{"formula": "O transport along the (10-12)/[1-210] symmetric tilt grain boundary in hexagonal close-packed Ru", "xc": "r2SCAN", "remark": "this method missed its lab check", "migration barrier of the interstitial O (along [1-210]) [eV]": 0.85, "migration barrier of the interstitial O (along [10-1-1]) [eV]": 2.39}
{"formula": "diamond cubic Si", "sg": "Fd-3m", "case": "S on Si's site next to interstitial N, charge +1, Cs symmetry, local vibrational mode: the 2nd highest of 3", "xc": "HSE06 at r2SCAN's lattice", "harmonic wavenumber (64-site cell, one k-point) [cm-1]": 719}
{"formula": "OH-terminated amorphous HfO2 (6.7 OH nm⁻²)", "case": "reaction O-[C4H12NSi]* + HfCpCl3 → O-Hf(C5H5)Cl2* + [C4H12NSi]Cl (HfCpCl3 = trichloro(cyclopentadienyl)hafnium) at a full inhibitor layer of bis(dimethylamino)dimethylsilane (bound by SiMe2(NMe2)2 + H* → SiC4H12N* + C2H7N; 1.7 per nm²), in-plane cell area 1.19 nm²", "xc": "r2SCAN+rVV10", "remark": "an unconfirmed saddle; one patch of a glass that a learned potential made", "reacting Si-Cl distance at the transition state [Å]": 2.31, "reacting Hf-O distance at the transition state [Å]": 2.02, "reacting Si-O distance at the transition state [Å]": 2.21, "reacting Hf-Cl distance at the transition state [Å]": 2.59}
{"formula": "N(CH3)3 transfer from adsorbed AlH(N(CH3)3) to the Mo(110) surface (leaving adsorbed AlH)", "xc": "rev-vdW-DF2", "Al-N distance in the transition state (breaking bond) [Å]": 3.17, "magnitude of the transition state's imaginary frequency (rigid slab) [cm-1]": 67, "net Bader charge on the adsorbate in the transition state [e]": 0.31, "zero-point correction to the forward barrier [eV]": -0.10}
{"formula": "α-cristobalite SiO2 (101) with silanol number α_OH = 4.9 nm⁻² (single silanols)", "case": "surface O atom (bonded to Si, and to Si of the adsorbate; 0.4 Å below the adsorbate-free surface's top heavy atom) beside the adsorbed product of the step O-H* + SiPh(OMe)3 → O-SiPh(OMe)2* + MeOH, θ = 0.61 nm⁻²", "xc": "PBEsol ΔSCF on r2SCAN+rVV10 geometries", "remark": "its lab check passed, but had no case like this; the product may have lower forms", "core-level O 1s binding energy (from the vacuum level of the adsorbate-free surface, calibrated to one measured line) [eV]": 537.96, "core-level O 1s binding-energy shift (relative to the substrate's own line) [eV]": 0.02}
{"formula": "a-InGaZnO4 model prepared by cooling at 3 K/ps", "case": "O atom (bonded to 1 Ga and 3 Zn; 2.73 Å from the defect) at interstitial H (charge -1; as H on metal; nearest metals Ga at 1.7 Å, Zn at 1.8 Å, Ga at 2.5 Å, In at 2.9 Å and In at 3.2 Å)", "xc": "r2SCAN", "remark": "not checked against measurements; a learned potential made the glass; usually not the lowest form at this charge; without the cell's charged background, about 0.2 eV higher per unit of positive charge; with the core hole its sign may differ", "initial-state O 1s binding-energy shift (relative to its element's mean in the defect-free film) [eV]": -0.32, "initial-state O 1s binding-energy shift (relative to the same atom without the defect) [eV]": -0.04}
{"formula": "[WO(OH)4(H2O)]⁻(aq)", "case": "spin-1/2, in a distorted octahedral environment", "xc": "ωB97M-V/SMD//B3LYP-D4 with no outer waters", "intrinsic atomic orbital charge on W [e]": 1.89, "mean intrinsic atomic orbital charge per hydroxide ligand [e]": -0.54, "intrinsic atomic orbital charge on the water ligand [e]": 0.06, "intrinsic atomic orbital charge on the oxo ligand [e]": -0.78, "intrinsic atomic orbital charge on the most positive H [e]": 0.415, "spin population on W": 0.96}
{"formula": "•C≡Si3 defect near the Al2O3/4H-SiC(0001) interface", "case": "1.1 Å from the Al2O3/4H-SiC(000-1) C-face interface (interface 2), on the 4H-SiC side", "xc": "HSE06", "remark": "one site in one model; one charge is only metastable; this method failed its lab check", "vertical level above valence band of 4H-SiC (charge +1 to 0) [eV]": 0.37, "relaxation energy after the vertical transition (charge +1 to 0) [eV]": 0.49, "mass-weighted displacement ΔQ between the charge states (+1/0) [amu^½ Å]": 1.2}
{"formula": "SiCl2OCH(CH2N(CH3)2)(CH3) adsorbed on Ni/Si-terminated NiSi(010) (axes b < a < c)", "xc": "rev-vdW-DF2", "remark": "the surface itself rearranges", "O-Si bond length within the adsorbate [Å]": 1.76, "longest Si-Cl bond length within the adsorbate [Å]": 2.11}
{"formula": "beta-Ga2O3", "sg": "C2/m", "case": "Mo on Ga's site, charge +3, on the Ga site with 4 O at 1.84 to 1.87 Å, atom: O with 1 Mo at 1.76 Å and 1 Ga at 2.19 Å, 1.8 Å from the defect", "xc": "r2SCAN", "Bader charge of O (ground state) [e]": -1.05, "change in the Bader charge of O (from the perfect crystal) [e]": 0.26}
{"formula": "bulk crystalline NiCl2", "sg": "R-3m", "case": "etch reaction NiCl2(s) + THF(g) → NiCl2(THF)(g)", "xc": "RPBE//r2SCAN+rVV10", "remark": "only r2SCAN+rVV10 has a lab check's verdict", "overall reaction energy per atom removed [eV]": 0.49}
{"formula": "the reaction CH2CH2CCCHCHC* → CHCH2CCCHCHC* + H* on Ir(211)", "xc": "optB88-vdW//rev-vdW-DF2", "remark": "not checked against measurements", "reaction energy (each species adsorbed separately) [eV]": -0.19}
{"formula": "ruthenium monosilicide (RuSi)", "sg": "Pm-3m", "case": "interstitial C (C(i))", "xc": "r2SCAN", "remark": "not checked against measurements", "formation energy relative to that of C's most stable site (extreme Ru-rich limit, where a native defect costs no energy) [eV]": 0.83, "formation energy relative to that of C's most stable site (extreme Si-rich limit, where a native defect costs no energy) [eV]": 1.02, "formation energy relative to that of C's most stable site (chemical potentials midway between their two extremes) [eV]": 0.65}
{"formula": "gas-phase dissociative ionization e⁻ + HfCl(OMe)2 → Hf(OMe)2⁺ + Cl + 2 e⁻", "xc": "PBE0-D3(BJ)//ωB97X-D3(BJ)", "remark": "not checked against measurements", "thermochemical threshold energy at 0 K [eV]": 11.23}
{"formula": "gaseous Cr(acac)2⁻", "case": "quartet, anion of: bis(acetylacetonato)chromium", "xc": "PBE0-D3(BJ)//ωB97X-D3(BJ)", "electronic energy of the sextet relative to the quartet [eV]": 0.31}
{"formula": "gallium nitride (GaN)", "sg": "P63mc", "case": "Se replacing N at the I_1 fault, (0001) plane,, defect charge of +1", "xc": "PBEsol on r2SCAN geometries", "remark": "not checked against measurements", "segregation energy (on the site nearest the fault plane, negative if bound, from the side of the polar fault on which the guest's energy is lower) [eV]": 0.028, "segregation energy (on the lowest site near the fault, negative if bound, from the side of the polar fault on which the guest's energy is lower) [eV]": -0.020}